Computed values

the study of a defect (r2SCAN, against HSE06's band edges) predicts that Hf on P's site in Cu2P7 in C2/m has an E_form (mid-gap Fermi level, growth conditions favoring the defect) of 2.71 eV.

a hydrogen-like model (on r2SCAN's band mass) gives an Ag interstitial (Ag_i) in monoclinic Tm3NdS6 in No. 11 (remark: a hydrogen-like estimate; 4f levels left out) a position of the defect's donor level below E_CBM of 0.02 eV.

r2SCAN predicts that the (012) surface of Ca2GaSnN in P21/m has a specific surface energy of 0.5 J m⁻².

r2SCAN predicts that tetragonal Rb2SeCl4 in No. 139 has an optical dielectric constant calculated with r2SCAN of 2.80.

r2SCAN gives orthorhombic WIn2O6 in No. 19 a depth of the electron polaron state below the conduction band minimum of 1.02 eV, a self-trapping energy of the electron polaron of 0.32 eV and a depth of the small electron polaron state localised on tungsten of 1.02 eV.

RPBE gives the (114) face of tetragonal CdPt2 in No. 141 a specific surface energy of 1.0 J m⁻².

DD-r2SCANH with spin-orbit coupling gives CuAl2AsSe2 in I-4m2 a computed band gap of 2.0 eV.

r2SCAN+rVV10 gives the (100) face of orthorhombic SnCu2Se2S in No. 36 a χ (semilocal DFT) of 4.77 eV and a depth of the valence band maximum below the vacuum level in semilocal DFT of 4.83 eV.

HSE06 predicts that rhombohedral Ta4K2O11 in No. 167 has a computed Eg^dir of 5.05 eV.

r2SCAN+rVV10 predicts that monoclinic Nb4Bi5RbO18 in No. 8 has a volume per atom of 14 Å3/atom.

G0W0 with spin-orbit coupling gives InGaBr4 in P2/c a computed band gap of 4.8 eV.

HSEsol predicts that rhombohedral CdMgTeSe in No. 160 has a computed band gap of 1.8 eV.